Calculated properties

* N at 3.4 atoms per nm² sandwiched by CsCl-type NiAl(110) on either side, sequence from the lowest layer up, close-packed atomic rows parallel to each other: LAK + Landauer transport (remark: the same calculation in r2SCAN missed its lab check on sharp joins of pure metals; an idealized interface) specific resistance (resistance × area) 0.713 fΩ m², mean electron reflectance 42.2 %, G/A (Landauer) 0.5920 ×10¹⁵ S/m²
* gas-phase dissociative electron attachment e⁻ + Ru(allyl)Br(CO)3 → Ru(allyl)Br(CO)2⁻ + CO: ωB97M-V//ωB97X-D3(BJ) (remark: not checked against measurements) thermochemical threshold Eth(0 K) -0.57 eV
* amorphous ternary oxide containing indium and zinc in a mole ratio of 1 to 1, O atom (bonded to 1 In and 3 Zn; 3.73 Å from the defect) at interstitial H (charge -1; as H on metal; nearest metals Zn at 1.8 Å, In at 1.9 Å, Zn at 2.0 Å, Zn at 3.0 Å and In at 3.1 Å): LAK on r²SCAN geometries (remark: such values missed their lab check; a learned potential made the glass; it may ionize in a larger cell; usually not the lowest form at this charge; the sign means little, as η is near 1) ¹⁷O quadrupolar coupling constant C_Q -2.12 MHz
* substitutional Si at a top-layer Al site of the Al-terminated RuAl(100) surface: r²SCAN+rVV10 on rescaled rev-vdW-DF2 geometries (remark: the same calculation in rev-vdW-DF2 missed its lab check on pure metals) Si_Al defect formation energy with chemical potentials from solid Si and solid Al 0.08 eV, segregation energy E_seg with respect to the same type of site at a depth of 5.8 Å (negative if this site is favoured) 0.50 eV
* surface step RuH(PF3)3(ads) → RuH(PF3)2(ads) + PF3(ads) on CsCl-structured RuSi(110) with mixed Ru/Si termination: r²SCAN+rVV10//rev-vdW-DF2 (remark: the same calculation in rev-vdW-DF2 missed its lab check) transition-state energy relative to the adsorbed reactant 0.99 eV
* OsAl (Pm-3m), B trapped at a vacancy of Os, B next to 7 Os and 1 Al, one Al atom moved from its own site to a site of Os: r2SCAN (remark: not checked against measurements) interstitial B–vacancy binding energy without zero-point correction (positive = attractive) 0.65 eV, ZPE-corrected binding energy of interstitial boron to the vacancy (positive for attraction) 0.74 eV
* amorphous Al2O3 with 7.2×10¹⁴ F atoms/cm², ligand transfer F* + Hhfac → hfac* + HF, which hands hfac to a top Al atom (originally bonded to 2 O and 2 F), cell area 1.11 nm²: transition-state theory on ωB97M-V//r²SCAN+rVV10 (remark: r2SCAN+rVV10 missed its lab check on barriers; a lower path may exist; one patch of a glass that a learned potential made; the barrier may be largely the molecule's release from another site; the surface is metastable, as it has a lower form) log10(rate/s⁻¹) per free site, from the gas at 1 Torr and 250 °C -0.1, log10(rate/s⁻¹) per free site, from the gas at 1 Torr and 350 °C -0.2, log10 k_ads→TS (s⁻¹) at 150 °C, adsorbed state as reactant -1.8, log10 k_ads→TS (s⁻¹) at 250 °C, adsorbed state as reactant 1.0, log10 k_ads→TS (s⁻¹) at 350 °C, adsorbed state as reactant 2.9
* clean Cu(111), reaction [C4H9S]* + SiH2I2 → I* + [C4H9S]SiH2I* at a full inhibitor layer of butanethiol (bound by BuSH → C4H9S* + ½ H2; 6.1 per nm²), supercell area of 1.48 nm²: optB88-vdW//r²SCAN+rVV10 (remark: not checked against measurements; a product has no bond to the surface, and might desorb) adsorbed-product state energy with respect to the isolated reactants 0.25 eV
* the gas-phase dissociative electron attachment e⁻ + GeMe3(NSi2H6) → GeMe2(NSi2H6) + CH3⁻: r²SCAN-D4//ωB97X-D3(BJ) (remark: not checked against measurements) thermochemical threshold Eth(0 K) 3.26 eV
* gas-phase reaction ZnH(NEtMe) → Zn + HNEtMe: ωB97M(2)//PBE0-D3(BJ) (remark: not checked against measurements) reaction enthalpy ΔHr at T = 298 K 5.3 kJ/mol
* reaction Pt(CH3)2(cod)* → Pt(cyclo[CH2CH2CHCHCH2CHCHCH])(CH3)2* + H* on Si-terminated PtSi(011) (axes b < a < c), cod: 1,5-cyclooctadiene: harmonic transition-state theory on r²SCAN+rVV10//rev-vdW-DF2 (remark: the same calculation in rev-vdW-DF2 missed its lab check on barriers; it probably has a faster way to split) log10(kf/s⁻¹) at 200 °C -0.9, log10(kf/s⁻¹) at 300 °C 1.5, log10(kf/s⁻¹) at 400 °C 3.3, log10 of the reverse reaction rate per site in s⁻¹ at unit coverages and 300 °C -3.6, log10 of the reactive sticking coefficient at 300 °C 0.0
* amorphous SiO2 with 4.1 OH per 100 Å² of surface, reaction [C2H2N3]* + MoO2Cl2 → Cl* + [C2H2N3]MoO2Cl at a full inhibitor layer of 1,2,4-triazole (bound by triazole + OH* → C2H2N3* + H2O; 3.4 per nm²), 1.45 nm² surface unit cell, gas-phase pressure of 10 Pa: transition-state theory on HSE06-D3(BJ)//r²SCAN+rVV10 (remark: not checked against measurements; from a constrained structure, not a true saddle; one patch of a glass that a learned potential made; the slab has a lower form; with estimated vibrations) log10(net TOF / s⁻¹) at 250 °C, without competing reactions -7.5, log10(net TOF / s⁻¹) at 400 °C, without competing reactions -5.9, log10(net TOF / s⁻¹) at 550 °C, without competing reactions -4.8
* the gas-phase dissociative ionization e⁻ + TaH2F3 → TaH2F2 + F⁺ + 2 e⁻: PBE0-D3(BJ)//ωB97X-D3(BJ) (remark: not checked against measurements) thermochemical threshold Eth(0 K) 23.11 eV
* a Si dangling bond (backed by two Si and one O) near the interface of HfSiO4 on Si(001), 0.7 Å into the Si from interface 1, the upper (001) face of Si against HfSiO4: TASK (remark: one site in one model; the same calculation in HSE06 failed its lab check) U_eff (q = 0) 0.92 eV
* gaseous CrO2H(OiPr), name: hydrido(isopropoxo)dioxochromium: ωB97M-V//ωB97X-D3(BJ) weight of O-centered 2p orbitals in the vertical-ionization hole orbital 71 %, weight of C-centered 2p orbitals in the vertical-ionization hole orbital 17 %, weight of H-centered 1s orbitals in the vertical-ionization hole orbital 9 %, r.m.s. radius of the orbital that loses an electron on vertical ionisation 2.0 Å
* Ir(cyclo[C(CHCH3)CHCHCHCH])(cod) adsorbed on Si-terminated IrSi(011) (axes b < a < c), cod: 1,5-cyclooctadiene: optB88-vdW//rev-vdW-DF2 (remark: the same calculation in rev-vdW-DF2 missed its lab check; some starts fell apart, so it may be short-lived) formation energy with Ir(s), CH4(g) and H2(g) as reference states 13.27 eV